Calculated properties

Crystal; Symmetry; System; Method; Remark; Result
fluorite-type CoSi2; Fm-3m; -1.5% biaxial strain in the (110) plane; PET-MAD-S 1.6 (machine-learned potential); without LO-TO splitting; highest optical phonon frequency at Γ 338 cm-1
rutile VO2; -; -; rev-vdW-DF2; -; net magnetic moment μ 0.33 μ_B/atom